| Formula | Space group | Case | Functional | Elastic tensor component C44 [GPa] | Voigt-Reuss-Hill Poisson ratio ν_VRH | Isotropic aggregate VP [km/s] | vt (polycrystal) [km/s] | Debye temperature from elastic wave velocities [K] |
|---|---|---|---|---|---|---|---|---|
| MgPdAu6 | I4/mmm | - | EAM (force field) | 45.21 | 0.409 | 3.382 | 1.326 | 173.9 |
| LiHfIrSn | F-43m | - | BLYP | 86.70 | 0.302 | 4.311 | 2.295 | 293.5 |
| Pd12AuGe3 | P4/mmm | - | PET-OMat-S (machine-learned potential) | 55.61 | 0.381 | 4.248 | 1.863 | 251.7 |
| Cd3BN3 | P4/mmm | - | SevenNet-l3i5 (machine-learned potential) | 16.75 | 0.377 | 4.342 | 1.932 | 268.9 |
| Ba3CaTi4O10 | I4/mmm | on the lattice of Ba3EuTi4O10 | MACE-MPA-0 (machine-learned potential) | 45.11 | 0.307 | 5.934 | 3.134 | 425.2 |
| LaSiBi2 | P4/mmm | on the lattice of LaGeBi2 | DFT-r2SCAN | 24.70 | 0.337 | 3.108 | 1.540 | 168.8 |
| LaAu4Al3 | P4/mmm | - | PET-OMAD-S (machine-learned potential) | 22.39 | 0.382 | 3.525 | 1.538 | 191.9 |
| MgFePd6 | P4/mmm | - | EAM (force field) | 55.02 | 0.386 | 4.590 | 1.976 | 269.3 |